Calculated properties

Q: What does SevenNet-l3i5 (machine-learned potential) give for Hf3Rh2Cu (P4/mmm) (remark: doubtful: it relaxed to a cell whose proportions differ from the given one's by over 8%)?
A: The elastic stiffness coefficient c44 is 31.92 GPa, the Poisson's ratio from the Hill-averaged bulk and shear moduli is 0.431, the polycrystalline P-wave velocity is 3.850 km/s, the polycrystalline shear wave velocity is 1.337 km/s and the elastic Debye temperature θD is 174.8 K.

Task: estimate the PET-OMAD-S (machine-learned potential) result for CsLiS (P63/mmc).
Answer: elastic stiffness coefficient c44 16.78 GPa, Poisson's ratio from the Hill-averaged bulk and shear moduli 0.285, polycrystalline P-wave velocity 3.314 km/s, polycrystalline shear wave velocity 1.819 km/s and elastic Debye temperature θD 202.3 K